DFT results

Cu3AsS4 (P-43m) by DFT (LDA) → density of states within about 0.4 eV of the Fermi energy 0.364 states/eV per atom
MoNb (Cmmm) by DFT (LDA) → V/N 15.9 Å3/atom
Rb2K2AuICl2 (P2/m) by SOGGA → average high-frequency dielectric constant 2.867, mean long-wavelength refractive index 1.693
hexagonal La2O3, -1.5% uniaxial strain along [1-100] by DFT-r2SCAN → average Poisson strain 0.677 %